DFT results

aminated monoclinic HfO2(001), with 3.8 bridging NH2 and 3.8 bridging OH per nm², C atom (in C4F5; bonded to 2 F and C; C-F 1.32 to 1.33 Å, C-C 1.34 Å) of reacted hexafluorobutadiene (split into C4F5 (on O) and F (on Hf)), coverage 0.95 per nm² by HSE06 ΔSCF on r2SCAN+rVV10 geometries (remark: its lab check passed, but had no case like this; the surface is metastable, as it has a lower form; other products may be lower) → core-level C 1s binding energy (from the vacuum level of the adsorbate-free surface, calibrated to one measured line) 293.33 eV
bare Mo(110) slab, C atom (in C8H20N2Si; bonded to 2 H, N and C; C-N 1.46 Å, C-C 1.52 Å; one of 2 alike) of reacted SiH2(NEt2)2 (split into C8H21N2Si (on Mo) and H (on Mo)), coverage 0.65 per nm² by PBEsol ΔSCF on r2SCAN+rVV10 geometries (remark: its lab check passed, but had no case like this; other products may be lower) → core-level C 1s binding energy (from the Fermi level, calibrated to one measured line) 285.60 eV
Ru(0001) with one hcp-bound O atom per four top-layer Ru atoms (2×2 periodicity), C atom (bonded to 3 H and C) of intact adsorbed HNEtMe, coverage 0.99 per nm² by RPBE ΔSCF on r2SCAN+rVV10 geometries (remark: its lab check passed, but had no case like this; the hole is probably overscreened in this small cell) → core-level C 1s binding energy (from the Fermi level, calibrated to one measured line) 285.38 eV
bare TiN(100), C atom (in C11H10Co2O5; bonded to 2 C and 2 Co) of the adsorbed product of the step CCTBA → CO* + C11H10Co2O5* (CCTBA dissociates at its Co-C bond), coverage 0.86 per nm² by r2SCAN ΔSCF on r2SCAN+rVV10 geometries (remark: its lab check passed, but had no case like this; the product may have lower forms; a charge-transfer final state, so the main line may lie higher) → core-level C 1s binding energy (from the Fermi level, calibrated to one measured line) 284.41 eV